With DFT-r2SCAN, we obtain for W2MoPt (P4/mmm, no. 123) a density of states within about 0.2 eV of the Fermi energy of 0.729 states/eV per atom, a ħω_p (directional average) of 7.362 eV, an intraband plasma frequency ω_p (E ∥ ab) of 7.466 eV, a Drude ħω_p (c-axis component) of 7.150 eV, a directionally averaged resistivity–mean free path product of 6.230 10⁻¹⁶ Ω m² and a ρ_0λ within the basal plane of 6.038 10⁻¹⁶ Ω m².